Simulation summary

PtSnSi (R3̄m) was studied in DFT-r2SCAN, where its calculated density equals 9.55 g cm⁻³, its formation energy with respect to competing phases equals 32 meV/atom, its energy of cohesion equals 4.96 eV per atom and its N(E_F) equals 0.35 per eV per atom.
LiPt₂Bi₄ (R3̄m) was studied in r2SCAN+D4, where its bulk modulus B equals 59 GPa.
Within DFT-r2SCAN, Y₂SiTe (I4₁/amd) is found to have a calculated density of 5.03 g cm⁻³, a formation energy with respect to competing phases of 59 meV/atom, an energy of cohesion of 5.05 eV per atom and a N(E_F) of 0.12 per eV per atom.
8H-SiC (P63mc) (bands: hse06, direction: fastest, kelvin: 300, field: 100, length: 50) was studied in ensemble Monte Carlo (on r2SCAN's valleys corrected by HSE06), where its peak electron drift velocity equals 2.24 10⁷ cm/s, its field strength at which the electron drift velocity rises to 90% of its maximum equals 280 kV/cm, its electron v_d (100 kV/cm) equals 1.58 10⁷ cm/s, its ensemble-averaged electron energy at a field strength of 100 kV/cm equals 0.081 eV, its average electron transit velocity for the first 50 nm traveled in a 100 kV/cm field equals 1.49 10⁷ cm/s and its electron mobility parallel to the electric field (Monte Carlo) equals 1100 cm² V⁻¹ s⁻¹.
BaSrZnWO₆ (F4̄3m) was studied in r2SCAN+rVV10, where its net magnetization equals 0.0 μ_B/atom.
Li₃RhH₄ (Cmcm) was studied in TASK, where its theoretical E_gap equals 1.0 eV.
Within a hydrogen-like model (on r2SCAN+rVV10's band mass), interstitial F in HgCd2Te3 (Cc) (remark: a hydrogen-like estimate) is found to have an acceptor level above the VBM of 0.03 eV and a deepest defect level measured from the nearest band edge of 0.03 eV.
Within r2SCAN+rVV10, the (10-10) surface of wurtzite CdSe (P63mc) is found to have an E_surf of 0.4 J/m².